Task: estimate the rev-vdW-DF2 result for C$_2$H$_2$ on Al/Co-terminated CoAl(110) with 4.4 preadsorbed AlCl per nm² (supercell area of 0.91 nm²).
Answer: shortest C-Co distance (adsorbate C, surface Co) 2.03 Å, shortest C-Al distance (adsorbate C, surface Al) 2.05 Å, intramolecular C–H bond length of the adsorbed species 1.10 Å and r(C–C) within the adsorbate 1.37 Å